Computed values

elementary step Ru(C₂H₅)* + * → Ru(CH₃CH)* + H* on Ru(0001); optB88-vdW//rev-vdW-DF2 (remark: this method puts whole depositions too far uphill); surface reaction energy ΔE, each adsorbate in its own cell -0.13 eV
clean (110) surface of molybdenum, reaction AlEt3 → AlEt2* + Et* (AlEt3 = triethylaluminium) at a full inhibitor layer of butanethiol (bound by BuSH → C4H9S* + ½ H2; 5.9 per nm²), less one molecule per cell,, cell footprint 1.54 nm²; optB88-vdW//r2SCAN+rVV10 (remark: not checked against measurements; the inhibitors move aside, over an unknown barrier); reaction energy from the separated reactants to the adsorbed products 0.76 eV